Simulation summary

At the r²SCAN level, Y migration by the vacancy mechanism in TaN (space group P-62m) (on Ta's site, paired with a vacancy of Ta) (remark: this method missed its lab check; may not be converged with the cell's size) shows an activation energy of diffusion at a fixed vacancy concentration of 3.95 eV. At the r²SCAN level, vacancy-mediated migration of iron in RuTi (space group Pm-3m) (on Ru's site, paired with a vacancy of Ru) (remark: this method missed its lab check; an upper bound) shows an activation energy of diffusion at a fixed vacancy concentration of 4.22 eV. At the r²SCAN level, vacancy-mediated migration of indium in Nb4N3 (space group I4/mmm) (on Nb's site, paired with a vacancy of Nb) (remark: this method missed its lab check) shows an activation energy of diffusion at a fixed vacancy concentration of 3.29 eV. According to PBEsol on r2SCAN geometries, vacancy-mediated migration of molybdenum in HfC (space group Fm-3m) (on Hf's site, paired with a vacancy of Hf) (remark: the same calculation in r2SCAN missed its lab check; a lower path may be missing) has an activation energy of diffusion at a fixed vacancy concentration of 5.10 eV. According to optB86b-vdW on r2SCAN geometries, vacancy-mediated indium diffusion on the titanium sublattice in Ti2CN (space group I41/amd) (an ordered alloy) (remark: the same calculation in r2SCAN missed its lab check) has an activation energy of diffusion at a fixed vacancy concentration of 4.12 eV. According to RPBE on r2SCAN geometries, vacancy-mediated migration of yttrium in Mo2C (space group Pbcn) (on Mo's site, paired with a vacancy of Mo, axes a < c < b) (remark: the same calculation in r2SCAN missed its lab check) has an activation energy of diffusion at a fixed vacancy concentration of 2.37 eV. According to r²SCAN, Ru migration by the vacancy mechanism in IrSi (space group Pnma) (on Ir's site, paired with a vacancy of Ir, axes b < a < c) (remark: this method missed its lab check; an upper bound) has an activation energy of diffusion at a fixed vacancy concentration of 2.87 eV. At the r²SCAN level, vacancy-mediated migration of cadmium in NbSi2 (space group P6222) (on Si's site, paired with a vacancy of Si) (remark: this method missed its lab check) shows an activation energy of diffusion at a fixed vacancy concentration of 0.72 eV. According to optB86b-vdW on r2SCAN geometries, vacancy-mediated migration of manganese in V2N (space group P-31m) (on V's site, paired with a vacancy of V) (remark: the same calculation in r2SCAN missed its lab check) has an activation energy of diffusion at a fixed vacancy concentration of 2.00 eV. At the RPBE on r2SCAN geometries level, vacancy-mediated migration of tin in TiSi (space group Pnma) (on Si's site, paired with a vacancy of Si, axes b < c < a) (remark: the same calculation in r2SCAN missed its lab check) shows an activation energy of diffusion at a fixed vacancy concentration of 2.75 eV. At the r²SCAN level, Zr migration by the vacancy mechanism in Ta2N (space group P-31m) (on Ta's site, paired with a vacancy of Ta) (remark: this method missed its lab check) shows an activation energy of diffusion at a fixed vacancy concentration of 3.63 eV. According to optB86b-vdW on r2SCAN geometries, Fe migration by the vacancy mechanism in PtAl2 (space group Fm-3m) (on Al's site, paired with a vacancy of Al) (remark: the same calculation in r2SCAN missed its lab check) has an activation energy of diffusion at a fixed vacancy concentration of 0.90 eV. At the PBEsol on r2SCAN geometries level, vacancy-mediated migration of zirconium in IrO2 (space group P42/mnm) (on Ir's site, paired with a vacancy of Ir) (remark: the same calculation in r2SCAN missed its lab check; a structure wasn't relaxed in its final electronic state) shows an activation energy of diffusion at a fixed vacancy concentration of 4.63 eV. At the optB86b-vdW on r2SCAN geometries level, Sb migration by the vacancy mechanism in WSi2 (space group I4/mmm) (on Si's site, paired with a vacancy of Si) (remark: the same calculation in r2SCAN missed its lab check; may not be converged with the cell's size) shows an activation energy of diffusion at a fixed vacancy concentration of -0.03 eV. According to PBEsol on r2SCAN geometries, Bi migration by the vacancy mechanism in NiSi2 (space group Fm-3m) (on Si's site, paired with a vacancy of Si) (remark: the same calculation in r2SCAN missed its lab check; an upper bound) has an activation energy of diffusion at a fixed vacancy concentration of 0.59 eV. According to r²SCAN, vacancy-mediated migration of ruthenium in RhSi (space group Pnma) (on Rh's site, paired with a vacancy of Rh, axes b < a < c) (remark: this method missed its lab check) has an activation energy of diffusion at a fixed vacancy concentration of 2.79 eV. According to PBEsol on r2SCAN geometries, vacancy-mediated migration of silicon in VN (space group P-6m2) (on V's site, paired with a vacancy of V) (remark: the same calculation in r2SCAN missed its lab check; a structure wasn't relaxed in its final electronic state) has an activation energy of diffusion at a fixed vacancy concentration of 2.22 eV. According to RPBE on r2SCAN geometries, Au migration by the vacancy mechanism in NbC (space group Fm-3m) (on C's site, paired with a vacancy of C) (remark: the same calculation in r2SCAN missed its lab check; the ideal crystal is unstable in this method) has an activation energy of diffusion at a fixed vacancy concentration of 3.10 eV. At the r²SCAN level, vacancy-mediated migration of rhenium in OsAl (space group Pm-3m) (starting from Re on Os's site and a vacancy of Os, whose lowest pair has Re moved to Al's site) (remark: this method missed its lab check; an upper bound) shows an activation energy of diffusion at a fixed vacancy concentration of 2.74 eV. At the PBEsol on r2SCAN geometries level, vacancy-mediated migration of tungsten in Mo3Al (space group Pm-3n) (on Mo's site, paired with a vacancy of Mo) (remark: the same calculation in r2SCAN missed its lab check) shows an activation energy of diffusion at a fixed vacancy concentration of 3.48 eV. According to r²SCAN, Rh migration by the vacancy mechanism in NbN (space group P-6m2) (on N's site, paired with a vacancy of N) (remark: this method missed its lab check; an upper bound) has an activation energy of diffusion at a fixed vacancy concentration of 2.67 eV. At the r²SCAN level, vacancy-mediated migration of cobalt in RhAl (space group Pm-3m) (on Rh's site, paired with a vacancy of Rh) (remark: this method missed its lab check; an upper bound) shows an activation energy of diffusion at a fixed vacancy concentration of 3.62 eV. At the optB86b-vdW on r2SCAN geometries level, vacancy-mediated migration of magnesium in Ti2AlC (space group P63/mmc) (on Al's site, paired with a vacancy of Al) (remark: the same calculation in r2SCAN missed its lab check) shows an activation energy of diffusion at a fixed vacancy concentration of 0.79 eV. At the r²SCAN level, vacancy-mediated migration of platinum in V2AlC (space group P63/mmc) (on Al's site, paired with a vacancy of Al) (remark: this method missed its lab check) shows an activation energy of diffusion at a fixed vacancy concentration of 0.99 eV.